Simulation summary

We ran revPBE on substitutional gallium on the zinc site (Ga_Zn) (site 3 of 3) in trigonal ordered Mg0.5Zn0.5O (P3m1) (dopant: Ga, 16.7%) (remark: doubtful) and found that its net spin magnetisation per cell is 0.281 μ_B and its maximum atom-resolved spin moment is 0.116 μ_B.